crystal; space group; functional; workfunction [eV]
(010)-oriented orthorhombic IrMn2 surface; Cmcm, no. 63; DFT (r2SCAN); 4.42